{"formula": "Au2Cu (10-10) surface", "sg": "P-62m", "case": "19.5-Å-thick slab", "xc": "vdW-DF3-opt1", "remark": "doubtful: it includes the strain energy of another functional's geometry", "surface energy [J m-2]": 1.32}
{"formula": "Ga4O8Si (001) surface", "sg": "C2/m", "case": "15.1-Å-thick slab", "xc": "r2SCAN+D4", "surface energy [J m-2]": 1.81}
{"formula": "LaCoGe2", "sg": "Cmcm", "case": "(001) surface, 8.4 Å film", "xc": "r2SCAN", "surface energy [J m-2]": 1.21}
{"formula": "As3Fe2Ti4 (010) surface", "sg": "Amm2", "case": "22.1-Å-thick slab", "xc": "SOGGA", "remark": "doubtful: it includes the strain energy of another functional's geometry", "surface energy [J m-2]": 2.33}
{"formula": "AgMg5Sn4 (110) surface", "sg": "P4/mmm", "case": "9.4-Å-thick slab", "xc": "WC", "remark": "doubtful: it includes the strain energy of another functional's geometry", "surface energy [J m-2]": 0.64}
{"formula": "YbCdSn", "sg": "P-62m", "case": "(10-10) surface, 6.5 Å film", "xc": "PBEsol", "surface energy [J m-2]": 1.05}
{"formula": "Ni2PtSn4 (0001) surface", "sg": "R-3m", "case": "8.9-Å-thick slab", "xc": "PBEsol", "surface energy [J m-2]": 0.98}
{"formula": "CaI4Tl2 (100) surface", "sg": "C2/m", "case": "19.6-Å-thick slab", "xc": "PBEsol", "remark": "doubtful: the cells may differ in a second way, such as a distortion that only some of them made, so their differences needn't come from the stated change", "surface energy [J m-2]": 0.02}
{"formula": "CMo2 (11-20) surface", "sg": "R-3m", "case": "8.9-Å-thick slab", "xc": "LDA", "remark": "doubtful: it includes the strain energy of another functional's geometry", "surface energy [J m-2]": 3.81}
{"formula": "Cu2La3Zn (110) surface", "sg": "P4/mmm", "case": "10.3-Å-thick slab", "xc": "PBEsol", "surface energy [J m-2]": 0.85}
{"formula": "Al3CuRu (110) surface", "sg": "I4mm", "case": "6.6-Å-thick slab", "xc": "r2SCAN+rVV10", "remark": "doubtful: it includes the strain energy of another functional's geometry", "surface energy [J m-2]": 1.60}
{"formula": "AlBaInPd2 (100) surface", "sg": "P4/nmm", "case": "9.1-Å-thick slab", "xc": "r2SCAN", "surface energy [J m-2]": 0.80}
{"formula": "Ag4Ca5Pd (101) surface", "sg": "P4/mmm", "case": "7.1-Å-thick slab", "xc": "r2SCAN+D3(BJ)", "remark": "doubtful: it includes the strain energy of another functional's geometry", "surface energy [J m-2]": 0.93}
{"formula": "F6NiPd (11-20) surface", "sg": "R-3", "case": "7.4-Å-thick slab", "xc": "SevenNet-l3i5 (machine-learned potential)", "surface energy [J m-2]": 0.64}
{"formula": "Al3Nb2Ni (10-10) surface", "sg": "P63/mmc", "case": "13.3-Å-thick slab", "xc": "r2SCAN", "surface energy [J m-2]": 2.25}
{"formula": "ScAuZnAl", "sg": "F-43m", "case": "(110) surface, 6.8 Å film", "xc": "optB88-vdW", "remark": "doubtful: it includes the strain energy of another functional's geometry", "surface energy [J m-2]": 1.16}
{"formula": "Zr4IrPt", "sg": "P4/mcc", "case": "(101) surface, 4.2 Å film", "xc": "optB88-vdW", "remark": "doubtful: it includes the strain energy of another functional's geometry", "surface energy [J m-2]": 1.97}
{"formula": "Sc4FeTe", "sg": "C2/c", "case": "(001) surface, 10.1 Å film", "xc": "r2SCAN", "surface energy [J m-2]": 1.35}
{"formula": "Ga3Rh2RuSc3 (10-10) surface", "sg": "P-62m", "case": "6.3-Å-thick slab", "xc": "HSE06", "remark": "doubtful: it includes the strain energy of another functional's geometry", "surface energy [J m-2]": 1.74}
{"formula": "Au8Cr (110) surface", "sg": "I4/mmm", "case": "12.2-Å-thick slab", "xc": "r2SCAN", "surface energy [J m-2]": 0.98}
{"formula": "Sb5Sc6Se (010) surface", "sg": "C2/m", "case": "18.3-Å-thick slab", "xc": "HSE06", "remark": "doubtful: it includes the strain energy of another functional's geometry", "surface energy [J m-2]": 1.12}
{"formula": "Ru3B", "sg": "Cmcm", "case": "(110) surface, 8.0 Å film", "xc": "r2SCAN+D3(BJ)-ATM+SOC", "remark": "doubtful: it includes the strain energy of another functional's geometry", "surface energy [J m-2]": 3.78}
{"formula": "Al3Cu2Ni2 (11-20) surface", "sg": "R3m", "case": "4.0-Å-thick slab", "xc": "EAM (force field)", "surface energy [J m-2]": 1.51}
{"formula": "Fe7Co", "sg": "I4/mmm", "case": "(100) surface, 4.0 Å film", "xc": "r2SCAN", "surface energy [J m-2]": 2.56}
{"formula": "As4BeSn2Zn (100) surface", "sg": "I-4", "case": "5.7-Å-thick slab", "xc": "r2SCAN+SOC", "remark": "doubtful: it includes the strain energy of another functional's geometry", "surface energy [J m-2]": 0.84}
{"formula": "LaMg2Zn2 (100) surface", "sg": "I4/mmm", "case": "4.3-Å-thick slab", "xc": "PET-OMat-S (machine-learned potential)", "surface energy [J m-2]": 0.82}
{"formula": "RuAl2", "sg": "Fddd", "case": "(010) surface, 12.0 Å film", "xc": "LDA", "remark": "doubtful: it includes the strain energy of another functional's geometry", "surface energy [J m-2]": 2.68}
{"formula": "FePt5Zn4 (101) surface", "sg": "P4/mmm", "case": "11.1-Å-thick slab", "xc": "HSE12", "remark": "doubtful: it includes the strain energy of another functional's geometry", "surface energy [J m-2]": 1.86}
{"formula": "AuBiNiSn (11-20) surface", "sg": "P3m1", "case": "6.3-Å-thick slab", "xc": "PBEsol", "surface energy [J m-2]": 0.89}
{"formula": "Rh3W (100) surface", "sg": "I4/mmm", "case": "3.8-Å-thick slab", "xc": "PBEsol", "surface energy [J m-2]": 2.91}
{"formula": "Al2InPd8 (100) surface", "sg": "C2/m", "case": "12.9-Å-thick slab", "xc": "PET-OMat-S (machine-learned potential)", "surface energy [J m-2]": 1.51}
{"formula": "SiTi (100) surface", "sg": "Cmmm", "case": "5.4-Å-thick slab", "xc": "HSEsol", "remark": "doubtful: it includes the strain energy of another functional's geometry", "surface energy [J m-2]": 1.93}